DFT results

1. LaCuNiGe2 in I-4m2: WC enthalpy of formation -0.66 eV atom⁻¹
2. SiV$_{2}$ in I4/mcm, #140: RPA@r2SCAN enthalpy of formation -0.43 eV atom⁻¹
3. BaGa$_{2}$Ni$_{2}$ in I4/mmm, #139: r2SCAN enthalpy of formation -0.23 eV atom⁻¹
4. Al$_{3}$RhTa$_{2}$ in P6$_{3}$/mmc, #194: SevenNet-l3i5 (machine-learned potential) enthalpy of formation -0.59 eV atom⁻¹
5. Bi2OS2 in Ibam: PBEsol enthalpy of formation -0.66 eV atom⁻¹
6. ordered Al$_{1.5}$Ga$_{0.5}$NAs in Cmm2, #35: N12 enthalpy of formation -0.34 eV atom⁻¹
7. AsNNbTa in Pmm2, #25: HSE06 enthalpy of formation -0.68 eV atom⁻¹
8. AlCaGaTe$_{4}$ in Ama2, #40: PBEsol enthalpy of formation -0.71 eV atom⁻¹
9. Ag$_{2}$SrZn in R$\bar{3}$m, #166: PBEsol enthalpy of formation -0.21 eV atom⁻¹
10. Ga2BNP2 in Cm: LDA enthalpy of formation -0.43 eV atom⁻¹
11. Ag6Au2Te3Se in R3: mBEEF (remark: doubtful: it includes the strain energy of another functional's geometry) enthalpy of formation -0.14 eV atom⁻¹
12. Al$_{2}$In$_{3}$SbTe$_{6}$ in C2/m, #12: PBEsol enthalpy of formation -0.24 eV atom⁻¹
13. Pt$_{8}$Zr in I4/mmm, #139: PET-OMat-S (machine-learned potential) enthalpy of formation -0.52 eV atom⁻¹
14. SSbTi$_{2}$ in R3m, #160: HSE06 enthalpy of formation -0.97 eV atom⁻¹
15. ordered RbKSe$_{0.25}$S$_{0.75}$ in Pm, #6: r2SCAN+D3(BJ)-ATM enthalpy of formation -1.32 eV atom⁻¹
16. CsIO$_{3}$ (cesium iodate) in R3m, #160: LDA enthalpy of formation -1.35 eV atom⁻¹ [experiment: CsIO3 (phase not stated): formation enthalpy = -526.3 kJ/mol (298 K)]